PET-OMat-S+D3(BJ) (machine-learned potential) predicts that GeBiTe3 in R-3 (under uniaxial strain of +4.5% in the [1-100] direction, other dimensions fixed) (remark: without LO-TO splitting) has a maximum zone-center phonon frequency (no LO-TO splitting) of 278 cm-1.
PET-OMAD-S (machine-learned potential) gives ordered Sc0.6Al0.4N in Immm (remark: without LO-TO splitting) a maximum zone-center phonon frequency (no LO-TO splitting) of 700 cm-1.
HSE06 gives ZrSc2N3 in Immm (under uniaxial strain of -1.5% in the [010] direction, other dimensions fixed) (remark: without LO-TO splitting) a maximum zone-center phonon frequency (no LO-TO splitting) of 565 cm-1.
PBEsol gives VTaNbIr in F-43m (on the lattice of TiTaNbIr) (remark: without LO-TO splitting) a maximum zone-center phonon frequency (no LO-TO splitting) of 220 cm-1.
PBEsol predicts that Ga2VTa in Amm2 (ε_biax = +1.6% in the (001) plane, all other strains zero) (remark: without LO-TO splitting) has a maximum zone-center phonon frequency (no LO-TO splitting) of 295 cm-1.
PET-OMat-S (machine-learned potential) gives CuAu2Hf in P4/mmm (using the TaAu2Cu cell parameters) (remark: without LO-TO splitting) a maximum zone-center phonon frequency (no LO-TO splitting) of 181 cm-1.
HISS predicts that Ga2Li2ScCa in P-3m1 (remark: without LO-TO splitting) has a maximum zone-center phonon frequency (no LO-TO splitting) of 404 cm-1.
PBEsol predicts that TaTi5C4Si2 in P3m1 (remark: without LO-TO splitting) has a maximum zone-center phonon frequency (no LO-TO splitting) of 684 cm-1.